Simulation summary

1. SbGaS2Te (Cc), Se substituting for Te, 1 in 6: HSE12 theoretical widest gap near the Fermi level 2.044 eV, theoretical gap between filled and empty levels 2.044 eV